## IrNb (Pmma), substitutional Mg impurity at the Nb site (site 2 of 2), substitution level 1/12
r2SCAN results
a-axis lattice constant: 13.73 Å
unit-cell edge length b: 2.885 Å
c-axis length: 4.806 Å
mean dopant–neighbour distance over the 12 closest atoms: 2.828 Å
per-atom volume change ΔV/V_0: -0.176 %

## Mg2TaPd9 (P4/mmm), neutral Pd vacancy (site 2 of 4), 24-atom cell, from the pure elements
r²SCAN+SOC results
remark: doubtful: it includes the strain energy of another functional's geometry
E_f: 1.30 eV

## CuMg5Rh6 (C2/m), substitutional Fe impurity at the Rh site (next to 2 Cu, 6 Mg and 6 Rh), substitution level 1/12
r²SCAN+rVV10 results
substitution energy: 0.57 eV

## Hg5S2Se2Te (I-4m2)
HSE06 results
theoretical band-gap energy: 0.00 eV

## Al2SiTe (I-42d), (110) facet, film thickness 6.3 Å
PET-OMAD-S (machine-learned potential) results
surface energy σ: 0.71 J m⁻²

## AgAl2Ni (P4/mmm)
PBEsol results
θ_D from the mean sound velocity: 389.7 K

## N2ScY (C2), neutral Y on the Sc site (site 1 of 3), 36-atom host supercell
HSE06 results
theoretical largest E_g near the Fermi energy: 0.987 eV
theoretical E_LUMO − E_HOMO: 0.987 eV

## Pt7Sn3 (C2/m), (110) facet, film thickness 7.6 Å
r2SCAN results
workfunction: 4.96 eV